1. an O vacancy near the interface of Al2O3 on Ge(001), 6.0 Å into the amorphous Al2O3 from interface 1, the upper (001) face of Ge against Al2O3, total charge +1, reaction: H in the O vacancy → the vacancy + H on a nearby anion: HSE06 (remark: one path at one site in one model; an end point may not be fully relaxed; the path dips below its start; the path dips below its end; not checked against measurements) reaction energy (final less initial state) 2.01 eV
2. ZrN (zirconium nitride) [Fm3̄m], under (110)[11̄0] shear, all other stress components relaxed: r2SCAN (remark: past the first instability in r2SCAN) shortest Zr-N distance (among the unstrained crystal's neighbours, at the highest stress) 2.17 Å, longest Zr-N distance (among the unstrained crystal's neighbours, at the highest stress) 2.59 Å
3. CH₂ on the methylcyclopentadienyl-modified Ir(111) slab (initial MeCp surface density 1.9 per nm²), A = 1.61 nm²: RPBE//rev-vdW-DF2 (remark: the same calculation in rev-vdW-DF2 missed its lab check on clean surfaces; an adsorbed state may be short-lived; the clean surface's cell may differ in width) change in adsorption energy from the clean surface (positive if weaker) 0.19 eV
4. monoclinic HfO₂, S–Zr defect pair (S_O–Zr_Hf), charge +1, spin 1/2, on the O site with 3 Hf at a mean 2.08 Å, about C1 symmetry, nucleus: O with 3 Hf at 2.06 to 2.23 Å and 1 S at 2.35 Å, 2.35 Å from the atom with the most spin: DD-PBE0 on HSE06 geometries (remark: this charge is never the stable one) isotropic ¹⁷O hyperfine coupling a -50.7 MHz, axial ¹⁷O hyperfine coupling b (A∥ = a + 2b) -45.4 MHz, quadrupole coupling eQVzz/h of ¹⁷O -3.16 MHz, net spin on the atom (in its Voronoi cell) 0.271 electrons
5. P on the Ti sublattice at the (101) twin in C54 TiSi₂, 1.24 at./nm² of solute, a < b < c: r2SCAN + Landauer transport (remark: this method missed its lab check on pure metals' clean boundaries; may not be converged) specific resistance added to the clean boundary's 0.368 fΩ m², specific resistance 1.35 fΩ m², mean electron reflection probability 46.5 %, Landauer conductance per area 0.3443 ×10¹⁵ S/m²
6. reaction Ru(acac)2(CO)2* → Ru(acac)2(CO)* + CO* on Al-terminated RuAl(100) precovered with 1.9 CH3CH(CH2)CH3 per nm², 1.61 nm² cell, acac: acetylacetonate: rev-vdW-DF2 Ru-C distance in the transition state (breaking bond) 2.74 Å, magnitude of the transition state's imaginary frequency (rigid slab) 74 cm-1, net Bader charge on the adsorbate in the transition state -4.06 e, zero-point correction to the forward barrier 0.00 eV
7. SiC [F-43m], cleavage on the (100) plane, cut between atomic planes 1.09 Å apart, with Si outermost on one side and C on the other: r2SCAN (remark: on a k-mesh that may miss the band edges) theoretical band gap (at a rigid opening of 0.15 Å) 1.45 eV, theoretical band gap (at a rigid opening of 0.3 Å) 0.66 eV, theoretical band gap (at a rigid opening of 0.45 Å) 0.00 eV, theoretical band gap (at a rigid opening of 0.54 Å) 0.00 eV, theoretical band gap (at a rigid opening of 0.6 Å) 0.00 eV, theoretical band gap (at a rigid opening of 0.8 Å) 0.00 eV
8. monoclinic (P21/c) Hf0.5Zr0.5O2 with Tb on 12.5% of the cation sites and compensating vacancies on 3.12% of the O sites, stress-free, one quasi-random Hf14Zr14Tb4O62 cell: PBEsol (remark: not checked against measurements) energy relative to the polar Pca21 phase -27.3 meV per formula unit
9. clean Si(001)-2×1, band of the Si-H stretch of SiH bonded to Ge and two Si (one mode per cell) at the reacting site after the step SiH3Cl(g) → SiH2Cl* + H* (at the two atoms of one dimer (bare Si and bare Ge)), 2.4 nm² cell: r2SCAN+rVV10 (remark: the product may have lower forms) harmonic wavenumber 2163 cm-1, anharmonic wavenumber (Morse estimate) 2082 cm-1, harmonic wavenumber with D in place of H 1556 cm-1
10. gaseous Hmmp, name: 1-methoxy-2-methyl-2-propanol: G0W0@ωB97X-D3(BJ)//ωB97X-D3(BJ) binding energy of occupied level 1 (counted from the highest, with levels of like energy grouped) 10.4 eV, binding energy of occupied level 2 (counted from the highest, with levels of like energy grouped) 11.7 eV, binding energy of occupied level 3 (counted from the highest, with levels of like energy grouped) 12.2 eV, binding energy of occupied level 4 (counted from the highest, with levels of like energy grouped) 12.9 eV, binding energy of occupied level 5 (counted from the highest, with levels of like energy grouped) 13.7 eV, binding energy of occupied level 6 (counted from the highest, with levels of like energy grouped) 14.5 eV
11. bare wurtzite ZnO(101̄0), ordered monolayer of the carboxylic acid C12H24O3 (R-COOH → RCOO* + H*, R = 11-hydroxyundecyl, H* on a surface anion): rev-vdW-DF2 (remark: this kind of calculation missed its lab check) packing density with the lowest energy per molecule (out of 2.98, 3.98 and 4.47) 2.98 molecules/nm²
12. zircon-type ZrSiO₄, P–Y defect pair (P_Si–Y_Zr), ground-state structure at each charge state q: HSE06 (remark: not checked against measurements) lowest principal value of the elastic dipole (positive if it expands the crystal) (charge 0) 5.2 eV, middle principal value of the elastic dipole (positive if it expands the crystal) (charge 0) 9.9 eV, highest principal value of the elastic dipole (positive if it expands the crystal) (charge 0) 10.0 eV
13. reaction Rh(acac)(cod)* → Rh(cyclo[CCH2CH2CHCHCH2CH2CH])(acac)* + H* on Rh(211) precovered with 7.9 O per nm², 1.78 nm² cell, acac: acetylacetonate, cod: 1,5-cyclooctadiene: harmonic transition-state theory on rev-vdW-DF2 (remark: this method missed its lab check on clean surfaces' barriers; the surface itself rearranges; any barrier to entering the layer is left out; may be too fast, as any rise to the separated fragments isn't counted) log10 of the reaction probability per collision from the gas (300 °C, if the layer doesn't block it) -0.7
14. unstrained Si₀.₂₅Ge₀.₇₅(001) with an overlayer of SiO₂, Ge dangling bond (backed by two Ge and one Si) (charge -1; 0.1 Å into the Si0.25Ge0.75 from the interface; nearest its centre are Ge at 0.0 Å, Si at 2.5 Å and Ge at 2.5 Å) in a stack: PBEsol on HSE06 geometries (remark: atoms' shifts narrowly missed their lab check; one small model of the interface; the alloy is an ordered stand-in) initial-state Si 2p binding-energy shift caused by the defect (one atom 4.1 Å from the defect's centre) -0.32 eV, initial-state Ge 2p binding-energy shift caused by the defect (mean over 2 atoms 4.2 Å from the defect's centre) -0.33 eV, initial-state Si 2p binding-energy shift caused by the defect (one atom 4.3 Å from the defect's centre) -0.22 eV
15. a single Nb adatom on a free monolayer of MoS2, with one top S in 16 missing, unreacted with the surface: r2SCAN+rVV10 (remark: this method missed its lab check) binding energy against the free atom (positive if bound) 5.54 eV
16. Ge [Fd3̄m], substitutional Pd on the Ge site at the 90° Shockley partial dislocation, Burgers vector 1/6⟨112⟩, line along ⟨110⟩, glide plane (111), core structure: glide set, with the double-period reconstruction, one defect per 16.1 Å of line: r2SCAN (remark: this method missed its lab check in Si) binding energy to the dislocation (positive if they attract, Fermi level at mid-gap, charge -2 at the core and 0 in the bulk) 0.98 eV, binding energy to the dislocation (positive if they attract, charge 0) 0.94 eV, binding energy to the dislocation (positive if they attract, charge -1) 1.12 eV
17. reaction of NbCl₃I₂ with HI to form NbCl₂I₃ and HCl in the gas phase: transition-state theory with Eckart tunneling on ωB97M-V//ωB97X-D3(BJ) (remark: this method missed its lab check on rates) log10 of the rate constant in cm³ molecule⁻¹ s⁻¹ (100 °C, high-pressure limit) -19.3, log10 of the rate constant in cm³ molecule⁻¹ s⁻¹ (200 °C, high-pressure limit) -18.1, log10 of the rate constant in cm³ molecule⁻¹ s⁻¹ (300 °C, high-pressure limit) -17.4, log10 of the rate constant in cm³ molecule⁻¹ s⁻¹ (400 °C, high-pressure limit) -16.8
18. amorphous Ga-Zn oxide (Ga:Zn = 2:1), O atom (bonded to 3 Ga; 3.27 Å from the defect) at interstitial H (charge +1; as a hydroxyl; nearest metals Ga at 2.4 Å, Zn at 2.5 Å, Zn at 2.6 Å, Ga at 2.7 Å and Ga at 3.0 Å): r2SCAN (remark: not checked against measurements; a learned potential made the glass; includes a lasting rearrangement of the glass; without the cell's charged background, about 0.2 eV higher per unit of positive charge; with the core hole its sign may differ) initial-state O 1s binding-energy shift (relative to its element's mean in the defect-free film) 0.59 eV, initial-state O 1s binding-energy shift (relative to the same atom without the defect) 0.34 eV
19. MgO (magnesium oxide), Tc atom occupying a Mg lattice site, M_tot = 2 μ_B at q = +1, M_tot = 1 μ_B at q = 0: HSE06 (remark: the carrier changes its orbital on the way; such barriers missed their lab check, and real ones can be far lower) Marcus capture barrier (electron capture at charge +1) 0.32 eV, Marcus capture barrier (hole capture at charge 0) 1.76 eV
20. TaN [P-62m], dissolved La, rich limits set by the pure elements or spontaneous vacancies, ignoring other compounds: PBEsol on r2SCAN geometries (remark: the same calculation in r2SCAN missed its lab check; may not be converged with the cell's size; this route is in doubt) equilibrium activation energy of diffusion by Ta vacancies, from its most stable site (Ta-rich) 7.84 eV, equilibrium activation energy of diffusion by Ta vacancies, from its most stable site (N-rich) 5.15 eV
21. amorphous In-Zn-O with In:Zn = 1:1, O atom (of a hydroxyl; neighbours Zn at 1.98 Å (which has 4 O), In at 2.15 Å (5 O), Zn at 2.20 Å (4 O); H at 1.004 Å; 1.0 Å from the defect) at interstitial H (charge +1; as a hydroxyl; nearest metals Zn at 2.5 Å, Zn at 2.5 Å, In at 2.6 Å, Zn at 2.9 Å and Zn at 2.9 Å): r2SCAN (remark: such values missed their lab check; a learned potential made the glass) quadrupole coupling C_Q of ¹⁷O -4.15 MHz, field-gradient asymmetry η 0.49
22. Si at the Σ27 (115)[1-10] symmetric tilt grain boundary in fcc Cu, substituting for Cu, 1.0 solute atoms per nm²: r2SCAN (remark: may depend on the cell's size) shortest Si-Cu distance 2.38 Å, Bader charge of the Si solute 0.11 e, expansion normal to the boundary, relative to the clean one -0.01 Å
23. lone S ad-atom on Mo(211): RPBE (remark: not checked against measurements) adsorption energy from the free atom (negative if bound) -5.521 eV
24. the gas-phase protolysis Ta(N(CH3)2)5 + N2H4 → Ta(N(CH3)2)4(NH2NH) + HN(CH3)2: ωB97X-D3(BJ) reaction entropy at 298 K and 1 bar 12.0 J/(mol K), zero-point contribution to the reaction enthalpy -0.2 kJ/mol